{"formula": "subsurface F interstitial at the Al-terminated Al3Ti(110) surface", "case": "fluorine overlayer of 5.7 atoms/nm² (4 per cell), most loosely bound atom at its most stable interstitial site 2.15–5 Å deep, others left adsorbed", "xc": "rev-vdW-DF2", "remark": "this method missed its lab check on pure metals", "relative energy vs. surface F [eV]": 2.41}
{"formula": "an O vacancy with added 2 F near the interface of SiO2 on relaxed Si0.25Ge0.75(001)", "case": "0.0 Å into the amorphous SiO2 from interface 1", "xc": "DFT-r2SCAN", "remark": "one site in one model; not checked against measurements", "energy required to remove 2 F as free atoms, with the charge staying at 0 [eV]": 10.10, "Eb relative to 2 isolated F atoms (Eb > 0 if bound), EF at the valence band maximum of Si0.25Ge0.75 [eV]": 10.10, "E_bind (positive = bound) referenced to 2 F atoms in vacuum, EF = (E_VBM + E_CBM)/2 of Si0.25Ge0.75 [eV]": 10.10, "binding energy of 2 F atoms with respect to free atoms, positive for bound, Fermi level at the Si0.25Ge0.75 conduction-band edge [eV]": 10.10}
{"formula": "amorphous Ga-Zn oxide (Ga:Zn = 1:2)", "case": "Zn atom (with a share of the trapped electrons; neighbours O at 2.01, 2.14 and 2.19 Å; nearest metal Zn at 2.46 Å; 1.97 Å from the defect) at an O vacancy (charge 0; the missing O was bonded to 4 Zn; nearest metals Zn at 1.7 Å, Zn at 1.8 Å, Zn at 2.0 Å, Zn at 3.1 Å and Zn at 3.3 Å)", "xc": "DFT-r2SCAN", "remark": "not checked against measurements; a learned potential made the glass; with the core hole its sign may differ", "initial-state ΔBE(Zn 1s) vs. the Zn mean in the defect-free film [eV]": 0.79, "initial-state contribution to the Zn 1s binding energy shift, referenced to the same atom with no defect present [eV]": 0.17}
{"formula": "hexagonal La2O3", "sg": "P-3m1", "case": "Hf on La's site, charge +1, on the O site with 4 La at 2.37 to 2.45 Å", "xc": "DFT-r2SCAN", "net atomic charge from Bader analysis for one O atom 1.6 Å from the center of the defect [e]": -1.35, "average Bader charge of 3 O atoms 2.2 Å from the defect center [e]": -1.37, "average Bader charge of 3 La atoms 2.6 Å from the defect center [e]": 2.09, "average Bader charge of 6 O atoms 3.8 Å from the defect center [e]": -1.41, "average Bader charge of 2 La atoms 4.2 Å from the defect center [e]": 2.09, "average Bader charge of 4 La atoms 4.3 Å from the defect center [e]": 2.09}